slab model of the orthorhombic Pca21 ZrO2 (111) surface (free-standing, 6 cation layers), polar axis ∥ c, per 1×2 cell of 92 Å²: 2 OH⁻ on the positive face, 2 H⁺ on the negative face, 2 Al-for-Zr substitutions, 1 O vacancy, with Al in the surface cation layer at the positive end of the polarization by PBEsol on r2SCAN+rVV10 geometries (remark: the same calculation in r2SCAN+rVV10 missed its lab check; includes a lasting rearrangement of the host) → dopant segregation energy referenced to the central layers of the film (negative values favour segregation) -1.224 eV per Al
a free-standing (0001) film of 7 cation layers cut from wurtzite (P63mc) GaN, 2×2 cell, with 3 × (OH⁻ added on the positive face and H⁺ added on the negative face), doped with 1 Al for Ga per 35 Å² cell, dopants in the outermost cation layer at the polarization's negative face by PBEsol on r2SCAN+rVV10 geometries (remark: the same calculation in r2SCAN+rVV10 missed its lab check) → dopant segregation energy referenced to the central layers of the film (negative values favour segregation) 0.011 eV per Al